HSE06 predicts that a neutral Na interstitial (Na_{i}) in rock-salt sodium fluoride (Fm-3m) (32 atoms/cell) (remark: doubtful: the moment doesn't fit the electron count, so bands are partly filled on this k-mesh) has a calculated max. energy gap near EF of 7.881 eV, a calculated gap between the highest occupied and lowest unoccupied levels of 0.000 eV, a net μ_spin per cell of 0.750 μB and a highest spin moment of any atom of 0.036 μB. Experimentally, undoped NaF (Fm-3m) has a band gap of 11.5 eV (approximate).
SevenNet-0 (machine-learned potential) gives a (110)-oriented surface of KF (potassium fluoride) (Fm-3m) (t_film = 7.5 Å) an E_surf of 0.4 J/m2.
PBE+D3(BJ) gives a neutral missing Se atom (v_{Se}) (site 3 of 3) in Hf3ZrS5Se3 (Pm) (36-atom supercell, referenced to the pure elements) a formation energy of 3.2 eV.
r²SCAN predicts that the (110) surface of TiVC2 (P4/mmm) (8.4 Å film) has a work function φ of 4.1 eV.
GGA-PBEsol gives InGa2P3 (Cm) an atomic volume of 22 Å³ per atom.
EAM (force field) gives a (001)-oriented surface of Fe4Ni (I4/mmm) (t_film = 7.1 Å) an E_surf of 1.7 J/m2.
PET-OMAD-S+D3(BJ) (machine-learned potential) gives a Si-for-Sb substitution (Si_{Sb}) (site 3 of 5) in BiSb5Te6 (P3m1) (1 of 15 replaced) a substitution energy E_sub of 0.5 eV.
r²SCAN predicts that a W-for-Ti substitution (W_{Ti}) in rock-salt titanium carbide (Fm-3m) (1 of 16 replaced) has a density of states N(E) averaged over approximately EF ± 0.4 eV of 0.177 states/eV per atom.
PET-MAD-S 1.6 (machine-learned potential) gives a (001)-oriented surface of BaAg2TiSe4 (I222) (t_film = 4.2 Å) an E_surf of 0.3 J/m2.
GGA-PBEsol gives the (10-10) surface of HfTa2C3 (P-3m1) (5.5 Å film) an E_surf of 4.1 J/m2.
r2SCAN+rVV10 gives ordered Ge0.375Si0.625 (Amm2) (remark: doubtful: it includes the strain energy of another functional's geometry) a formation enthalpy of 0.0 eV/atom.
GGA-PBE predicts that Cu3NbSeS3 (R3m) has a bulk modulus of 38 GPa.